[hybrid DFT (HSE06)] Si, Te_Si-Au_Si, charge 0, spin 1/2, about Cs symmetry, nucleus: Te with 3 Si at 2.56 to 2.57 Å and 1 Au at 2.75 Å, part of the defect, 2.75 Å from the atom with the most spin: N↑ − N↓ in the atom's Voronoi cell = 0.008 electrons, site-projected net spin of s character (PAW sphere) = -0.001 electrons, spin-up minus spin-down p occupation in the atom's PAW sphere = -0.004 electrons, d-orbital spin population in the atom's PAW sphere = 0.004 electrons
[PBEsol on HSE06 geometries] rutile TiO2, F_O-F_O, charge 0, spin 1, about C2 symmetry, nucleus: Ti with 6 O at 1.87 to 2.03 Å, 2.87 Å from the atom with the most spin, mean of 2 alike: N↑ − N↓ in the atom's Voronoi cell = 0.110 electrons
[r2SCAN on HSE06 geometries] 4H-SiC in P63mc, Rh on Si's site, 4H polytype, charge -1, spin 1, on the hexagonal site of Si, about Cs symmetry, nucleus: Rh with 4 C at 2.01 to 2.08 Å, part of the defect and with the most spin (remark: the ground state is unsure): N↑ − N↓ in the atom's Voronoi cell = 0.857 electrons
[PBEsol on HSE06 geometries] monoclinic HfO2, O_i-Ti_Hf, charge +1, spin 1/2, about C1 symmetry, nucleus: Hf with 8 O at 2.08 to 2.35 Å, 2.17 Å from the atom with the most spin: N↑ − N↓ in the atom's Voronoi cell = -0.009 electrons
[hybrid DFT (HSE06)] monoclinic ZrO2 in P21/c, Y_Zr-Ta_Zr, charge -1, spin 1/2, about C1 symmetry, nucleus: Ta with 7 O at 2.01 to 2.24 Å, part of the defect and with the most spin: N↑ − N↓ in the atom's Voronoi cell = 0.651 electrons, site-projected net spin of s character (PAW sphere) = 0.077 electrons, spin-up minus spin-down p occupation in the atom's PAW sphere = 0.001 electrons, d-orbital spin population in the atom's PAW sphere = 0.646 electrons, atomic f spin population ρf (PAW sphere) = 0.001 electrons
[PBEsol on HSE06 geometries] hafnon (HfSiO4), Ti_Hf-P_Si, charge -1, spin 1, about Cs symmetry, nucleus: Hf with 8 O at 2.12 to 2.31 Å, 3.6 Å from the atom with the most spin: N↑ − N↓ in the atom's Voronoi cell = 0.014 electrons
[hybrid DFT (HSE06)] AlN, Sc_Al-Ca_Al, charge 0, spin 1/2, about C1 symmetry, nucleus: Sc with 5 N at 2.01 to 2.88 Å, part of the defect, 4.0 Å from the atom with the most spin: N↑ − N↓ in the atom's Voronoi cell = 0.001 electrons, d-orbital spin population in the atom's PAW sphere = 0.001 electrons
[DD-PBE0 on HSE06 geometries] HfZrO4 in Pc, Al on Zr's site next to W on Hf's site, polar orthorhombic phase, Hf and Zr in alternate (001) planes, charge 0, spin 1/2, about C1 symmetry, nucleus: Hf with 7 O at 2.06 to 2.30 Å, 3.44 Å from the atom with the most spin: N↑ − N↓ in the atom's Voronoi cell = 0.004 electrons
[r2SCAN on HSE06 geometries] diamond (C), S_C-N_C, charge 0, spin 1/2, about Cs symmetry, nucleus: C with 4 C at 1.51 to 1.55 Å, 3.95 Å from the atom with the most spin (remark: this charge is never the stable one): N↑ − N↓ in the atom's Voronoi cell = 0.014 electrons
[PBEsol on HSE06 geometries] GaAs, Zn_Ga-Si_As, charge -1, spin 1/2, about C3v symmetry, nucleus: As with 4 Ga at 2.45 to 2.48 Å, 3.95 Å from the atom with the most spin, mean of 3 alike: N↑ − N↓ in the atom's Voronoi cell = 0.040 electrons
[r2SCAN on HSE06 geometries] zinc-blende InP in F-43m, In on P's site, charge -1, spin 1/2, about Cs symmetry, nucleus: In with 3 P at 2.54 to 2.56 Å and 1 In at 2.79 Å, 2.79 Å from the atom with the most spin: N↑ − N↓ in the atom's Voronoi cell = 0.218 electrons
[PBEsol on HSE06 geometries] β-Si3N4 in P63/m, Hf_Si-Hf_Si, charge -1, spin 1/2, about C1 symmetry, nucleus: Si with 4 N at 1.64 to 1.74 Å, 3.1 Å from the atom with the most spin: N↑ − N↓ in the atom's Voronoi cell = 0.015 electrons
[hybrid DFT (HSE06)] α-quartz SiO2 in P3221, Hg_Si, charge +1, spin 3/2, about C1 symmetry, nucleus: Si with 4 O at 1.60 to 1.67 Å, 1.67 Å from the atom with the most spin (remark: a lower, rearranged state exists; the ground state is unsure): N↑ − N↓ in the atom's Voronoi cell = -0.001 electrons, site-projected net spin of s character (PAW sphere) = -0.004 electrons, spin-up minus spin-down p occupation in the atom's PAW sphere = -0.007 electrons, d-orbital spin population in the atom's PAW sphere = 0.003 electrons
[r2SCAN on HSE06 geometries] theta-Al2O3, Hf_Al-F_O, charge -1, spin 1/2, on the O site with 3 Al at a mean 1.83 Å and the Al site with 6 O at a mean 1.93 Å, about C1 symmetry, nucleus: Hf with 5 O at 2.07 to 2.38 Å and 1 F at 2.20 Å, part of the defect and with the most spin: N↑ − N↓ in the atom's Voronoi cell = 0.432 electrons
[hybrid DFT (HSE06)] GaN, V_Ga-Sc_Ga, charge 0, spin 3/2, about Cs symmetry, nucleus: Sc with 4 N at 1.99 to 2.11 Å, part of the defect, 4.63 Å from the atom with the most spin: N↑ − N↓ in the atom's Voronoi cell = -0.004 electrons, spin-up minus spin-down p occupation in the atom's PAW sphere = 0.001 electrons, d-orbital spin population in the atom's PAW sphere = -0.003 electrons
[r2SCAN on HSE06 geometries] Ge, Ti_i, at the measured lattice, charge +1, spin 3/2, about Td symmetry, nucleus: Ti with 10 Ge at 2.57 to 2.88 Å, part of the defect and with the most spin: N↑ − N↓ in the atom's Voronoi cell = 1.773 electrons